bare (1̄11) surface of monoclinic ZrO₂, surface Zr atom (bonded to 6 O; 1.4 Å below the surface's top heavy atom; one of 9 alike) by r²SCAN on r²SCAN+rVV10 geometries => Bader charge on Zr in the ground state 2.62 e, final-state Bader charge of Zr, including the core-hole charge 2.66 e, highest minus lowest initial-state Zr 3d5/2 core-level shift (CLS) among like atoms 0.35 eV